DFT results

Crystal  Case  Theory  Remark  H-N distance at the transition state (a bond that the reaction forms) [Å]  Si-O distance at the transition state (a bond that the reaction forms) [Å]  O-H distance at the transition state (a bond that the reaction breaks) [Å]  Si-N distance at the transition state (a bond that the reaction breaks) [Å]  Lower bound on the transition state's imaginary frequency [cm-1]  Zero-point correction to the transition-state energy (relative to the separated reactants) [eV]
β-Si3N4(0001) surface terminated with 6.0 OH nm⁻² and 6.0 NH nm⁻²  reaction O-H* + SiMe3(NMe2) → O-SiMe3* + HNMe2 (SiMe3(NMe2) = (dimethylamino)trimethylsilane), 1.50 nm² cell  r²SCAN+rVV10  the saddle covers only part of the step; the slab has a lower form  1.01  1.79  2.28  2.15  55  0.15
amorphous SiO2 with a methylated surface, used as a model of SiOCH, having 2.8 Si-CH3 and 1.4 OH per square nanometer  reaction O-H* + SiMe3(NHSiMe3) → O-SiMe3* + SiMe3(NH2) (SiMe3(NHSiMe3) = hexamethyldisilazane), 1.45 nm² cell  r²SCAN+rVV10  one patch of a glass that a learned potential made; the slab may have a lower form  1.04  2.25  1.72  1.89  112  0.11